Crystal	Symmetry	System	Theory	Remark	Result
orthorhombic AsClInTl	Fmmm	-	LDA	-	density of states within about 0.2 eV of the Fermi level 0.288 states/eV per atom
hexagonal AgAs3Mg4	P-6m2	-	r²SCAN	-	density of states within about 0.2 eV of the Fermi level 0.167 states/eV per atom
orthorhombic Al5Ta3	Pmmm	-1.2% biaxial strain parallel to (010)	r²SCAN	-	density of states within about 0.2 eV of the Fermi level 0.476 states/eV per atom; energy relative to the unstrained cell 3.465 meV/atom; mean in-plane stress, positive in tension -2.828 GPa
Ga3AlN2As2	Cmm2	on the lattice of Ga3AlN2P2	LAK	-	density of states within about 0.2 eV of the Fermi level 0.071 states/eV per atom
tetragonal Co3FeNi3Ru	P-4m2	-1% uniaxial deformation along [100]	GGA-PBE	-	density of states within about 0.2 eV of the Fermi level 1.195 states/eV per atom; spin polarisation near the Fermi level -17.90 %; largest spin moment on one atom 2.739 μB; energy relative to the unstrained cell 0.656 meV/atom; uniaxial stress, positive in tension -1.435 GPa
orthorhombic CoFeNiPt	Pmmm	+0.75% biaxial strain parallel to (001)	GGA-PBE	-	density of states within about 0.2 eV of the Fermi level 0.749 states/eV per atom; mean Fermi velocity 3.367 10⁵ m/s; spin polarisation near the Fermi level -57.44 %; largest spin moment on one atom 2.981 μB; energy relative to the unstrained cell 1.127 meV/atom; mean in-plane stress, positive in tension 2.280 GPa
hexagonal NbReS2Te2	P-6m2	-	PBE+D3(BJ)	-	density of states within about 0.2 eV of the Fermi level 0.551 states/eV per atom
hexagonal CoMoSi	P-62m	using the MoCoGe cell parameters	LDA	-	density of states within about 0.2 eV of the Fermi level 1.452 states/eV per atom; largest spin moment on one atom 0.000 μB
tetragonal FeGe2LaMn	I-4m2	+4.5% uniaxial deformation along [110]	RPBE	-	density of states within about 0.2 eV of the Fermi level 1.116 states/eV per atom; spin polarisation near the Fermi level -13.58 %; largest spin moment on one atom 2.865 μB
TiMoTe4	P-6m2	+2.4% biaxial strain in the (0001) plane	rVV10	-	density of states within about 0.2 eV of the Fermi level 0.332 states/eV per atom; energy relative to the unstrained cell 10.61 meV/atom; mean in-plane stress, positive in tension 2.569 GPa
WC-type MoN	P-6m2	-2% uniaxial strain along [1-100]	r²SCAN	-	density of states within about 0.2 eV of the Fermi level 0.532 states/eV per atom; mean Fermi velocity 6.491 10⁵ m/s; energy relative to the unstrained cell 7.085 meV/atom; uniaxial stress, positive in tension -11.16 GPa
tetragonal Co2NiRu	P4/mmm	-	GGA-PBE	-	density of states within about 0.2 eV of the Fermi level 1.381 states/eV per atom; mean Fermi velocity 2.480 10⁵ m/s; Drude plasma energy (mean over directions) 5.476 eV; Drude plasma energy (in the basal plane) 5.487 eV; Drude plasma energy (along c) 5.454 eV; resistivity times mean free path, ρλ (mean over directions) 6.037 10⁻¹⁶ Ω m²
SrSn3	Pm-3m	-	GGA-PBEsol	doubtful	density of states within about 0.2 eV of the Fermi level 0.346 states/eV per atom; mean Fermi velocity 5.141 10⁵ m/s
orthorhombic Ag6AlSn	Pmm2	-	r2SCAN+rVV10	-	density of states within about 0.2 eV of the Fermi level 0.277 states/eV per atom
NbN	P63mc	-	GGA-PBEsol	-	density of states within about 0.2 eV of the Fermi level 0.294 states/eV per atom; mean Fermi velocity 3.337 10⁵ m/s; energy relative to the rocksalt structure 284.1 meV/atom
HfWO4	P4/mmm	-	GGA-PBE	-	density of states within about 0.2 eV of the Fermi level 0.776 states/eV per atom